Calculated properties

Crystal  Symmetry  Method  Result
rhombohedral ZnAlPS  R3m  r2SCAN+rVV10, quasi-harmonic to first order  average linear thermal expansion coefficient from 300 to 1000 K calculated with r2SCAN 6.3 ×10⁻⁶ K⁻¹; (∂P/∂T)_V at 300 K (r2SCAN) 1.35 MPa/K; average Grüneisen parameter at 300 K (r2SCAN) 0.76; r2SCAN-calculated average linear thermal expansivity at T = 300 K 5.4 ×10⁻⁶ K⁻¹
Bi2Sb2Te3  R-3m  r2SCAN+rVV10, quasi-harmonic to first order  average linear thermal expansion coefficient from 300 to 1000 K calculated with r2SCAN 15.2 ×10⁻⁶ K⁻¹; (∂P/∂T)_V at 300 K (r2SCAN) 1.51 MPa/K; average Grüneisen parameter at 300 K (r2SCAN) 1.23; vdW-corrected r2SCAN CLTE at T = 300 K, averaged over the three axes 15.13 ×10⁻⁶ K⁻¹
CdInAsS  R3m  r2SCAN+rVV10, quasi-harmonic to first order  average linear thermal expansion coefficient from 300 to 1000 K calculated with r2SCAN 5.4 ×10⁻⁶ K⁻¹; (∂P/∂T)_V at 300 K (r2SCAN) 0.88 MPa/K; average Grüneisen parameter at 300 K (r2SCAN) 0.61; r2SCAN-calculated average linear thermal expansivity at T = 300 K 4.9 ×10⁻⁶ K⁻¹; α_a (300 K, r2SCAN) 5.2 ×10⁻⁶ K⁻¹; axial thermal expansivity along b at T = 300 K from r²SCAN 5.2 ×10⁻⁶ K⁻¹
wurtzite magnesium telluride  P6₃mc  r2SCAN+rVV10, quasi-harmonic to first order  average linear thermal expansion coefficient from 300 to 1000 K calculated with r2SCAN 5.8 ×10⁻⁶ K⁻¹; (∂P/∂T)_V at 300 K (r2SCAN) 0.59 MPa/K; average Grüneisen parameter at 300 K (r2SCAN) 0.50; r2SCAN-calculated average linear thermal expansivity at T = 300 K 5.1 ×10⁻⁶ K⁻¹